Calculated properties

Task: estimate the LAK on r²SCAN geometries result for an O atom (bonded to 1 In, 1 Ga and 1 Zn; 3.63 Å from the defect) at an O vacancy (charge +2; the missing O was bonded to 1 In, 1 Ga and 1 Zn; nearest metals Ga at 2.1 Å, Zn at 2.1 Å, In at 2.3 Å, In at 3.7 Å and In at 3.8 Å) in amorphous 2:1:1 indium-gallium-zinc oxide (remark: such values missed their lab check; a learned potential made the glass).
Answer: oxygen-17 quadrupolar coupling C_Q 3.73 MHz

Q: What does RPBE//r²SCAN+rVV10 give for the ligand transfer F* + AlCl(CH3)2 → Cl* + AlF(CH3)2, which hands Cl to a top Ga atom (originally bonded to 3 F and 2 O; already with 1 Cl in place of as many F) on fluorinated beta-Ga₂O₃(010), 11.6 F/nm² (periodic surface cell, 1.37 nm² in area) (remark: not checked against measurements; the surface is metastable, as it has a lower form)?
A: The E_ads before reaction (negative = bound) is -0.52 eV.

Task: estimate the r²SCAN+rVV10 with PBEsol's Born charges and ε∞ result for anatase TiO2 with 1 Er for Ti and 1 interstitial H in 8 formula units (lowest arrangement found, stress-free, space group Cm, the ideal anatase cell's axes a ≤ b, single domain at 0 K and fixed strain) (remark: this method missed its lab check; functionals disagree on whether it's polar; the cell is polar, so this may be a frozen ferroelectric's response).
Answer: secant permittivity along b between ±1 MV/cm 74.2, field-induced polarization at 1 MV/cm along the b axis, for the stiffer field polarity 5.59 μC cm⁻², charged energy density for a b-axis field of 1 MV/cm with the dielectrically stiffer polarity 2.43 J/cm³, induced polarization ΔP at E = 1 MV/cm in the more polarizable sense of b 7.38 μC cm⁻² and stored energy density ∫E dP from 0 to 1 MV/cm along b, on the softer side of the P–E curve 2.91 J/cm³

Q: What does r²SCAN+rVV10 give for a shorted metal-ferroelectric-metal structure of Pca2_1 Hf₀.₅Zr₀.₅O₂(001) with Mo(110) as top and bottom electrodes (8 cation planes thick, ordered alloy, bcc Mo strained to fit the film, abrupt single-domain model, polarization counted from cubic fluorite, polarized from bottom to top, with one O vacancy between cation planes 2 and 3 from the bottom, on a site that is fourfold in the bulk, one per 79 Å², neutral cell, planes counted from the interface that the polarization points away from) (remark: not checked against measurements)?
A: The PDOS of cation plane 1 at the Fermi level is 0.099 per eV per cation, the PDOS of cation plane 2 at the Fermi level is 0.066 per eV per cation, the PDOS of cation plane 3 at the Fermi level is 0.054 per eV per cation, the PDOS of cation plane 4 at the Fermi level is 0.0023 per eV per cation, the PDOS of cation plane 5 at the Fermi level is 0.00021 per eV per cation and the PDOS of cation plane 6 at the Fermi level is 0.00069 per eV per cation.

Q: What does r2SCAN give for gadolinium–titanium co-doped tetragonal ZrO₂ (P42/nmc), on 12.5% and 6.25% of cation sites respectively, with 3.12% of O sites vacant as compensation (zero external stress, random alloy modelled by one Zr₂₆Gd₄Ti₂O₆₂ SQS) (remark: the same calculation in r2SCAN+rVV10 missed its lab check; the tetragonal cell is distorted, and is tetragonal only on average; the cell is held, and may deform if free)?
A: The mean static k value at fixed strain is 39.6, the minimum principal static dielectric constant (clamped, constant strain) is 29.0, the intermediate principal static dielectric constant at constant strain is 40.9 and the maximum principal static dielectric constant, strain-clamped is 48.8.

Q: What does RPBE ΔSCF on r²SCAN+rVV10 geometries give for a Cl atom (in C3H7ClSi; bonded to Si, and to Ru of the surface) of reacted Si(nPr)Cl3 (split into C3H7ClSi (on O and Ru) and 2 × Cl (on Ru)) on 0.25 ML O(hcp)/Ru(0001)-(2×2) (θ = 0.99 nm⁻²) (remark: not checked against measurements; other products may be lower)?
A: The core-level Cl 2p3/2 binding-energy shift (relative to Cl bonded to Si in gaseous Si(nPr)Cl3, after adding the adsorbate-free surface's work function) is -2.27 eV.

Q: What does r²SCAN+rVV10 give for N₂ on β-Si₃N₄(0001) with surface coverages of 6.0 OH/nm² and 6.0 NH/nm² (coverage 0.67 × 10¹⁴ cm⁻², molecular state) (remark: the surface is metastable, as it has a lower form)?
A: The surface deformation energy is 0.00 eV, the molecular deformation energy on adsorption is 0.00 eV, the E_int between the deformed adsorbate and surface is -0.16 eV, the nonlocal vdW term of the adsorption energy is -0.10 eV, the change in zero-point energy upon adsorption is 0.02 eV and the highest normal-mode wavenumber of the adsorbate in the harmonic approximation is 2428 cm^-1.

Task: estimate the B2GP-PLYP-D3(BJ)//ωB97X-D3(BJ) result for the gas-phase dissociative ionization e⁻ + Si2H3 → SiHSiH + H⁺ + 2 e⁻ (parent molecule: disilenyl radical) (remark: not checked against measurements).
Answer: 0 K thermochemical limit for the reaction 15.74 eV

Q: What does HISS give for oxygen vacancy near the interface of (0001)-oriented GaN with Al₂O₃ (2.9 Å inside the a-Al₂O₃ layer, measured from interface 2 with the N-face (000-1) of GaN, site bonded to 3 Al atoms) (remark: one site in one model; shallow levels aren't counted; includes a wider rearrangement of the stack; a lower structure may be missing)?
A: The lowest-energy charge state with the Fermi level at the GaN valence band edge is 2 e and the stable charge state for the Fermi level at the GaN conduction band minimum is 0.00 e.

Q: What does r2SCAN give for the 4H polytype of SiC (P6₃mc) with nitrogen substituted for 2.08% of its carbon atoms (1.0×10²¹ dopants per cm³) (neutral impurity under periodic boundary conditions, cubic-like (k) site surrounded by 4 Si, site-symmetry group 3m, cell held at the undoped r2SCAN lattice, without spin-orbit coupling) (remark: not checked against measurements)?
A: The computed band gap of the pristine host is 2.605 eV.

Q: What does LAK + Landauer transport give for the D023 Al3Zr(114) / 4 atomic planes of hcp Ru(0001) / D023 Al3Zr(114) junction (lowest layer first, 2D unit cells matched 2:18:2, largest strain 3%, close-packed atomic rows parallel, two aligned leads) (remark: the same calculation in r2SCAN missed its lab check on sharp joins of pure metals; an idealized interface; a lower structure may exist)?
A: The area-specific resistance is 3.10 fΩ m², the R̄ is 55.0 % and the G/A (Landauer) is 0.1776 ×10¹⁵ S/m².

Q: What does r²SCAN+rVV10 give for AlMe2(OiPr) adsorbed on hydroxylated rutile SnO2(110), with 4.7 terminal OH and 4.7 bridging OH per nm² (coverage 0.78 per nm², reacted: AlC5H14O (with H from the surface, on O))?
A: The shortest Al-O bond length between adsorbate and surface is 1.82 angstrom, the shortest O-H bond length between adsorbate and surface is 1.06 angstrom and the d_min(H···O) of O-H···O hydrogen bonds, adsorbate H to acceptor is 1.40 angstrom.

Q: What does r2SCAN give for H_i in a-In-Sn-Zn-O (In:Sn:Zn = 3:1:2) (simulation cell of 145 atoms, sample ID 4) (remark: a learned potential made the glass; not checked against measurements)?
A: The arithmetic mean of the energies at all O sites, relative to the lowest-energy form found, at charge +1 is 0.61 eV and the standard deviation of the O-site energies, all sites, +1 charge state is 0.39 eV.

Task: estimate the RPBE//rev-vdW-DF2 result for CCHCHCHCHCC(ads) → CCHCHCCHCC(ads) + H(ads) on the Mo(110) surface.
Answer: transition-state energy relative to the adsorbed reactant 0.65 eV

Task: estimate the ωB97M-V//r²SCAN+rVV10 result for the reaction O-H* + Hf(OtBu)4 → O-Hf(OtBu)3* + tBuOH (Hf(OtBu)4 = tetrakis(tert-butoxo)hafnium) at a full inhibitor layer of acetic acid (bound by AcOH + OH* → C2H3O2* + H2O; 3.4 per nm²) on amorphous SiO₂ surface with an OH density of 4.1 nm⁻² (1.45 nm² of surface per supercell) (remark: not checked against measurements; one patch of a glass that a learned potential made; the slab has a lower form).
Answer: ΔE_rxn (separated reactants → adsorbed products) -0.79 eV

Task: estimate the harmonic transition-state theory on r²SCAN+rVV10//rev-vdW-DF2 result for the reaction Ir(EtCp)* → Ir* + (EtCp)* on Ir(211) (remark: the same calculation in rev-vdW-DF2 missed its lab check on barriers; the saddle has no imaginary mode on a rigid slab; the barrier may be too low, as DFT didn't follow the whole path; a much lower path may exist).
Answer: log10 k_fwd (s⁻¹) at 200 °C -1.3, log10 k_fwd (s⁻¹) at 300 °C 1.3, log10 k_fwd (s⁻¹) at 400 °C 3.1 and log10(k_rev/s⁻¹) at 300 °C, per site at unit coverages 1.9

Task: estimate the harmonic transition-state theory on optB88-vdW//rev-vdW-DF2 result for the reaction Rh(cod)(Cp)* → Rh(cyclo[CH2CH2CHCHCH2CHCHCH])(Cp)* + H* on Rh(111) (cod: 1,5-cyclooctadiene) (remark: the same calculation in rev-vdW-DF2 missed its lab check on barriers).
Answer: log10 k_fwd (s⁻¹) at 200 °C 6.3, log10 k_fwd (s⁻¹) at 300 °C 7.5, log10 k_fwd (s⁻¹) at 400 °C 8.4 and log₁₀ of the surface reaction probability per collision from the gas phase at 300 °C 0.0

Q: What does a collision-limit estimate on PBE0-D3(BJ) give for the gas-phase reaction [In(NEt2)3]2 → 2 In(NEt2)3 (remark: not checked against measurements)?
A: The upper bound on log10(k∞/s⁻¹) at 200 °C is 4.2, the upper bound on log10(k∞/s⁻¹) at 300 °C is 7.4 and the upper bound on log10(k∞/s⁻¹) at 400 °C is 9.5.

Task: estimate the PBEsol on HSE06 geometries result for a vacancy of In in InGaZnO4 in P2/m (Ga and Zn ordered in rows, charge -2, spin 1/2, on the In site with 6 O at a mean 2.19 Å, about Cs symmetry, nucleus: Ga with 5 O at 1.87 to 2.19 Å, 3.7 Å from the atom with the most spin, mean of 2 alike).
Answer: nuclear quadrupole coupling constant (NQCC) of gallium-69 8.65 MHz and ∫(ρ↑ − ρ↓) dV over the atom's Voronoi cell 0.000 electrons

Task: estimate the scalar-relativistic MP2 result for a single gas-phase pair of neutral Ru and Ba atoms (lowest electronic state obtained, classical binary collision, repulsive part of the potential only, energy in the centre-of-mass frame) (remark: not checked against measurements; far from CCSD(T), as second order isn't enough).
Answer: MTCS at 100 eV 5.15 Å² and MTCS at 300 eV 3.48 Å²

Task: estimate the PBEsol + non-self-consistent spin-orbit coupling on rescaled r²SCAN geometries result for a free-standing 1.03 nm diameter [010] nanowire of PtSi in Pnma, orthorhombic (periodic Pt₁₀Si₁₀ cell of 20 atoms, current parallel to the wire, at 300 K) (remark: not checked against measurements).
Answer: Sharvin conductance 4.91 G₀, area-normalized ballistic conductance 0.459 ×10¹⁵ S/m², per-area ballistic conductance ratio (G/A)/(G/A)_bulk 1.13 and conductivity relative to bulk at the same constant relaxation time 0.698

Task: estimate the RPBE//rev-vdW-DF2 result for the reaction CH2CHC* → CHCHC* + H* on Al-terminated θ-CuAl2(001) (remark: not checked against measurements).
Answer: reaction energy with each species adsorbed separately 0.54 eV

Task: estimate the optB88-vdW//r²SCAN+rVV10 result for the reaction [C4H10O3P]H* + HfCp2Me2 → [C4H10O3P]Hf(C5H5)2Me* + CH4 (HfCp2Me2 = bis(cyclopentadienyl)dimethylhafnium) at a full inhibitor layer of butylphosphonic acid (bound by BuPO3H2 → PC4H10O3* + ½ H2; 5.4 per nm²) on clean (110) surface of tungsten (1.48 nm² of surface per supercell) (remark: not checked against measurements; from a constrained structure, not a true saddle).
Answer: TS energy relative to separated reactants 4.35 eV and barrier height measured from the adsorbed state 5.12 eV

Q: What does ωB97M-V//ωB97X-D3(BJ) give for the gas-phase fragmentation reaction [Mo(C₂H₄)(CO)₂]⁺ → [C₂H₄]⁺ + Mo(CO)₂ (remark: not checked against measurements; a ground state's spin is unsure)?
A: The fragmentation energy at 0 K is 5.10 eV.